Simulation summary

[r²SCAN+rVV10] AlBr3 adsorbate on the (101) surface of α-cristobalite SiO2 with a single silanol coverage of 4.9 per nm², intact molecule, surface coverage 0.61 nm^-2: shortest bond from adsorbate Al to surface O = 1.87 Å, O-H(surf)···Br hydrogen bond length (shortest, H···Br) = 2.45 Å, largest change in Al-Br bond length on adsorption = 0.087 Å
[r2SCAN] w-aluminium nitride, antisite nitrogen on the aluminum sublattice, q = 0 (remark: such values missed their lab check): N 1s XPS binding energy shift from the pristine host (initial-state approximation, one atom 0.0 Å away from the defect center) = 4.98 eV, N 1s XPS binding energy shift from the pristine host (initial-state approximation, one atom 1.5 Å away from the defect center) = 2.00 eV, initial-state N 1s BE shift vs. the perfect crystal (avg. of 2 atoms, 1.6 Å from defect center) = 1.89 eV, initial-state N 1s BE shift vs. pristine bulk (one atom at 2.9 Å from the defect center, lower-valued of 2 distinct environments there) = -0.08 eV, N 1s BE(defective) − BE(pristine), initial state only, 2-atom mean for the higher-valued of 2 kinds of site at 2.9 Å from the defect centre = 0.03 eV, N 1s XPS binding energy shift from the pristine host (initial-state approximation, one atom 3.1 Å away from the defect center) = -1.58 eV